## Cr2BeO4 (Pnma, orthorhombic)
r2SCAN+U results
nearest-neighbour bond length d(Be–O): 1.57 Å
nearest-neighbour bond length d(Cr–O): 1.97 Å

## Ga2Ca2Se2S3 (P-3m1, trigonal), at 300 K
r2SCAN+rVV10 results
intragranular κ_lat along the a axis (grain size 100 nm): 8.5 W/m·K
b-axis lattice thermal conductivity of a single 100 nm grain: 8.5 W/m·K
intragranular κ_lat along the c axis (grain size 100 nm): 0.73 W/m·K

## AlLaGe (I4_1md, tetragonal), holes
HSE06 with spin–orbit coupling results
Seebeck coefficient (1e+18 cm⁻³ doping, 600 K): 4 μV K⁻¹
Seebeck coefficient (1e+19 cm⁻³ doping, 600 K): 7 μV K⁻¹
Seebeck coefficient (1e+20 cm⁻³ doping, 600 K): 33 μV K⁻¹
Seebeck coefficient (1e+21 cm⁻³ doping, 600 K): 64 μV K⁻¹

## WFe2Ba3O9 (P-3m1, trigonal), at 600 K
r2SCAN+U results
frequency below which phonons contribute 50% of κL in 100 nm grains: 75 cm⁻¹
frequency below which phonons contribute 90% of κL in 100 nm grains: 323 cm⁻¹

## In2ZnCu2S5 (Cm, monoclinic)
HSE06 with spin–orbit coupling results
intrinsic Seebeck coefficient at 600 K with DOS scattering: -959 μV K⁻¹
intrinsic Seebeck coefficient at 900 K with DOS scattering: -643 μV K⁻¹

## TiP-type HfAs (P6_3/mmc, hexagonal)
r2SCAN results
1D u_rms(Hf) at 298 K: 0.071 Å
1D u_rms(As) at 298 K: 0.067 Å

## Mg6NiMnO8 (P4/mmm)
r2SCAN+U results
highest phonon frequency ω_max: 692 cm⁻¹
frequency of the highest longitudinal optical (LO) mode at the Γ point: 681 cm⁻¹
DOS-weighted average phonon frequency ωav: 369 cm⁻¹
Debye temperature θD from the average phonon frequency: 708 K
largest gap in the vibrational density of states (VDOS): 0 cm⁻¹
phonon zero-point energy EZP: 68.6 meV atom⁻¹

## C3H11AlOSi (C2/c), electrons
r2SCAN with spin–orbit coupling results
Seebeck coefficient (1e+18 cm⁻³ doping, 600 K): -598 μV K⁻¹
Seebeck coefficient (1e+19 cm⁻³ doping, 600 K): -400 μV K⁻¹
Seebeck coefficient (1e+20 cm⁻³ doping, 600 K): -210 μV K⁻¹
Seebeck coefficient (1e+21 cm⁻³ doping, 600 K): -47 μV K⁻¹

## Al2CuAgTe4 (I-42m, tetragonal), negative charge carriers (e⁻)
r2SCAN with spin–orbit coupling results
remark: The undoped crystal's own electrons and holes change the coefficient by 10 μV/K or more up to 10¹⁸ per cm³ at 900 K, and the second set's often at heavier doping and lower temperature too. Those values hang on the gap, and on giving electrons and holes the same relaxation time. r2SCAN usually makes a gap too narrow. HSE06 gives these bands a gap of 1.30 eV
Seebeck coefficient (1e+18 cm⁻³ doping, 900 K): -536 μV K⁻¹
Seebeck coefficient (1e+19 cm⁻³ doping, 900 K): -355 μV K⁻¹
Seebeck coefficient (1e+20 cm⁻³ doping, 900 K): -191 μV K⁻¹
Seebeck coefficient (1e+21 cm⁻³ doping, 900 K): -95 μV K⁻¹

## CrAl3O6 (Pc, monoclinic)
r2SCAN+U results
highest phonon frequency ω_max: 837 cm⁻¹
frequency of the highest longitudinal optical (LO) mode at the Γ point: 837 cm⁻¹
DOS-weighted average phonon frequency ωav: 480 cm⁻¹
Debye temperature θD from the average phonon frequency: 921 K
largest gap in the vibrational density of states (VDOS): 0 cm⁻¹
phonon zero-point energy EZP: 89.3 meV atom⁻¹

## Zn2Fe3RhO8 (R-3m)
r2SCAN+U and HSE06 results
static dielectric constant: 14.4

## HgMg2Te3 (Cc, monoclinic), negative charge carriers (e⁻)
r2SCAN with spin–orbit coupling results
Seebeck coefficient (1e+18 cm⁻³ doping, 600 K): -368 μV K⁻¹
Seebeck coefficient (1e+19 cm⁻³ doping, 600 K): -186 μV K⁻¹
Seebeck coefficient (1e+20 cm⁻³ doping, 600 K): -95 μV K⁻¹